{"formula": "InAl4Sb4P", "sg": "Cm", "xc": "PBEsol+D3(BJ)", "atomic volume [A^3/atom]": 28}
{"formula": "HfSn3O8", "sg": "P-4m2", "case": "-1% uniaxial strain parallel to [001]", "xc": "rMS-RPBEl", "atomic volume [A^3/atom]": 14}